{"compound": "hydroxylated anatase TiO₂(001) at a terminal OH coverage of 4.7 nm⁻²", "system": "surface O atom (bonded to 2 Ti, and to Hf of the adsorbate; 1.4 Å below the adsorbate-free surface's top heavy atom; one of 2 alike) beside intact adsorbed HfF4, coverage 0.78 per nm²", "method": "r2SCAN on r2SCAN+rVV10 geometries", "remark": "the real surface's full reconstruction is left out", "Bader charge of O (ground state) [e]": -1.20, "Bader charge of O (with the core hole, counting its charge) [e]": -0.76, "range of the initial-state O 1s shifts over the like atoms (highest less lowest) [eV]": 0.20}
{"compound": "SnF₄ surface with (001) orientation", "system": "reaction Sn* + 4 F* + Hdmae(g) → Sn vacancy + SnF3(dmae)(g) + HF(g) (dmae = 2-dimethylaminoethoxide) at a top Sn atom (originally bonded to 6 F), 1.65 nm² cell", "method": "HSE06-D3(BJ)//r2SCAN+rVV10", "remark": "r2SCAN+rVV10 missed its lab check on which materials etch", "overall reaction energy per atom removed [eV]": 3.25}
{"compound": "alpha-Al2O3", "space_group": "R-3c", "system": "Si on Al's site next to Si on Al's site, charge -1, spin 1/2, about C3 symmetry, nucleus: Al with 6 O at 1.89 to 1.97 Å, 2.85 Å from the atom with the most spin", "method": "HSE06 hybrid DFT", "remark": "this charge is never the stable one", "quadrupole coupling eQVzz/h of ²⁷Al [MHz]": 1.14, "field-gradient asymmetry η": 0.00, "net spin on the atom (in its Voronoi cell) [electrons]": 0.047, "net p spin on the atom (in its PAW sphere) [electrons]": 0.004, "net d spin on the atom (in its PAW sphere) [electrons]": 0.006}
{"compound": "hexagonal lanthana", "space_group": "No. 164", "system": "nearest-neighbor Zr(La)–F(O) pair, in its lowest form at each charge", "method": "DD-r2SCAN", "remark": "the supercell may bias an open shell's anisotropy; not checked against measurements", "slope of the formation energy with tensile biaxial strain in the (001) plane (charge +1, Fermi level at the valence band top) [meV/%]": 50, "slope of the formation energy with tensile strain under uniaxial stress along [100] (charge +1, Fermi level at the valence band top, minimum over orientations) [meV/%]": -38, "slope of the formation energy with tensile strain under uniaxial stress along [100] (charge +1, Fermi level at the valence band top, maximum over orientations) [meV/%]": 43}
{"compound": "Rh(111) surface carrying 8.0 adsorbed oxygen atoms per nm², with no termination before adsorption", "system": "0.75 nm² cell", "method": "r2SCAN+rVV10", "remark": "r2SCAN+rVV10's magnetism here may be an artefact", "mean Bader charge before the modification (surface Rh bonded to 1 O of the added atoms) [e]": -0.05, "mean Bader charge after the modification (surface Rh bonded to 1 O of the added atoms) [e]": 0.27, "mean length of the intact back bonds to Rh before the modification (surface Rh bonded to 1 O of the added atoms) [Å]": 2.668, "mean length of the intact back bonds to Rh after the modification (surface Rh bonded to 1 O of the added atoms) [Å]": 2.676}
{"compound": "4H-silicon carbide", "system": "nearest-neighbor O(C)–C(Si) pair, 4H polytype, charge +1, spin 1/2, on the hexagonal site of C and the quasi-cubic site of Si, about Cs symmetry, nucleus: Si with 4 C at 1.88 to 1.91 Å, 2.68 Å from the atom with the most spin", "method": "PBEsol on HSE06 geometries", "remark": "the isotropic part lacks core polarization", "isotropic ²⁹Si hyperfine coupling a [MHz]": -48.3, "axial ²⁹Si hyperfine coupling b (A∥ = a + 2b) [MHz]": -3.60}
{"compound": "(111) face of bare gold", "system": "ordered monolayer of the amine C4H11N (R-NH2 → RNH2*, R = butyl), 5.49 molecules per nm², 2 per cell", "method": "rev-vdW-DF2", "remark": "not checked against measurements; without the herringbone reconstruction; not every molecule is bonded to the surface", "reaction energy per molecule (from the uncoated surface and the gas, negative if favourable) [eV]": -0.88, "reaction energy per area (from the uncoated surface and the gas, negative if favourable) [eV/nm²]": -4.8}
{"compound": "H₂O* → OH* + H* on Cp-precovered Ir(211) (1.6 Cp/nm²)", "system": "1.82 nm² cell", "method": "rev-vdW-DF2", "remark": "not checked against measurements", "reaction energy (each species adsorbed separately) [eV]": -0.69}
{"compound": "second transition state in the aqueous cleavage of the Ga-O bond of Ga(OH)2(H2O)-OZn(OH)(H2O)2 (a cluster model of an oxide of In, Ga, Zn or Sn, such as IGZO or ITO) by HF", "system": "3 further explicit waters, etchant at 1 mol/L, a path on which the metal first binds the new group; at this point: Ga-O breaks", "method": "ωB97M-V/SMD//B3LYP-D4", "Ga-O Wiberg bond order (bond to the leaving group)": 0.10}
{"compound": "cubic (zinc-blende) ZnS(110) with a 1:1 H₂S:top-layer Zn ratio, one third of the H₂S split to SH + H", "system": "C atom (in C2H8N, which has no bond to the surface; bonded to 3 H and N; one of 2 alike) of reacted HNMe2 (turned into C2H8N (with H from the slab, with no bond to the surface)), coverage 0.82 per nm²", "method": "r2SCAN ΔSCF on r2SCAN+rVV10 geometries", "remark": "not checked against measurements; the surface is metastable, as it has a lower form; other products may be lower", "core-level C 1s binding-energy shift (relative to C bonded to 3 H and N in gaseous HNMe2) [eV]": 0.19, "initial-state part of the C 1s shift (relative to C bonded to 3 H and N in gaseous HNMe2) [eV]": 1.60, "final-state (screening) part of the C 1s shift (relative to C bonded to 3 H and N in gaseous HNMe2) [eV]": -1.41}
{"compound": "non-polar orthorhombic (Pbcn) HfO2 with Al on 6.25% of the cation sites and Ta on 6.25% of the cation sites", "system": "clamped to the polar phase's (001) plane at 0% biaxial strain, in its own lowest orientation, one quasi-random Hf28Al2Ta2O64 cell", "method": "r2SCAN+rVV10", "remark": "not checked against measurements", "shortest edge of the pseudocubic cell [Å]": 4.979, "middle edge of the pseudocubic cell [Å]": 5.233, "longest edge of the pseudocubic cell [Å]": 5.567}
{"compound": "substrate-free HfO₂ film with a thickness of 6 cation layers, cut parallel to the (010) plane of the polar Pca21 crystal", "system": "polar axis c, at -3% biaxial strain, bare", "method": "r2SCAN+rVV10", "remark": "not checked against measurements; it may have no barrier to the lower form; only metastable", "surface energy (mean of both faces, relative to the equally strained crystal) [J/m2]": 2.38, "energy relative to the bulk monoclinic (P21/c) phase without strain [meV per cation]": 741.3, "energy above the lowest structure found for this film [meV per cation]": 162, "magnitude of the difference between its faces' vacuum levels [eV]": 0.00}
{"compound": "diethylzinc on bare ZrN(100)", "system": "coverage 0.73 per nm², intact", "method": "r2SCAN+rVV10", "shortest bond from adsorbate C to surface Zr [Å]": 2.86, "shortest bond from adsorbate H to surface Zr [Å]": 2.34, "shortest bond from adsorbate Zn to surface N [Å]": 2.02, "largest change in Zn-C bond length on adsorption [Å]": 0.094, "largest change in C-H bond length on adsorption [Å]": 0.014}
{"compound": "cubic ScAl", "space_group": "No. 221", "system": "vacancy-assisted Hf migration, on Sc's site, paired with a vacancy of Sc, rich limits set by the pure elements or spontaneous vacancies, ignoring other compounds", "method": "PBEsol on r2SCAN geometries", "remark": "the same calculation in r2SCAN missed its lab check; the whole cell distorts, so it may depend on the cell's size; diffusion in real samples may be far faster", "activation energy of diffusion with equilibrium vacancies (Sc-rich) [eV]": 3.07, "activation energy of diffusion with equilibrium vacancies (Al-rich) [eV]": 2.13}
{"compound": "shorted MIM structure with ruthenium-terminated RuAl(001) plates and a (001)-oriented P4mm KNbO₃ insulator", "system": "16 cation planes thick, ending in NbO2 below and KO above, CsCl-type RuAl strained to fit the film, abrupt single-domain model", "method": "LDA on r2SCAN+rVV10 geometries", "remark": "not checked against measurements; the electrode is strained by up to 5.8%; sensitive to the k-mesh; carriers spilled into the film in r2SCAN+rVV10, so barriers and fields reflect a pinned band edge, not the interface", "difference between the polarities in the two interfaces' mean electron barrier (polarized up minus down) [eV]": 0.18}
{"compound": "zinc-blende AlAs", "space_group": "F-43m", "system": "Ti on Al's site, net spin 0 μB at charge +1 and 1 μB at charge 0", "method": "r2SCAN + one-dimensional multiphonon theory with HSE06 coupling", "remark": "other routes probably dominate; such values missed their lab check badly, and real capture can be far faster", "direct multiphonon capture cross-section at 300 K (hole capture at charge 0) [cm²]": 1e-23}